Simulation summary

r2SCAN predicts that Ga6 La1 Rh1 (space group P4/mmm, tetragonal) has a formation energy of -0.6 eV per atom.
PBEsol predicts that AgSc2AsSe2 (space group I-4m2) has a formation energy of -0.9 eV per atom.